Compound  System  Theory  Outward normal displacement Δz of SiF at 8.97 fs [angstrom]  Outward normal displacement Δz of SiF at 18.73 fs [angstrom]  Outward normal displacement Δz of SiF at 30.37 fs [angstrom]  Outward normal displacement Δz of SiF at 45.29 fs [angstrom]  Outward normal displacement Δz of SiF at 64.11 fs [angstrom]  Outward normal displacement Δz of SiF at 82.23 fs [angstrom]
clean Si(100)-p(2×2) buckled-dimer surface after addition of 3.4 F atoms per nm²  recoil ejection of SiF from the surface, recoil: 8.549 eV to whole SiF, direction: outward normal, Si-Si bonds to surface: 3, depth of group's Si below highest atom: 1.52 Å, cell: 1.18 nm², temperature: 0 K, one trajectory  r²SCAN molecular dynamics  0.52  1.02  1.51  2.01  2.56  3.01